DFT results

r²SCAN gives KMgAs (space group P4/nmm) a calculated energy band gap of 1.79 eV.
r²SCAN+rVV10 gives RbNaO (space group Pnma) a formation energy of -1.23 eV per atom.